r2SCAN+rVV10 predicts that Br1 Lu1 O1 [R-3m] has an average volume of lutetium atoms by Bader partitioning of 12.4 Å3, an average volume of oxygen atoms by Bader partitioning of 13.6 Å3 and an average volume of bromine atoms by Bader partitioning of 32.9 Å3.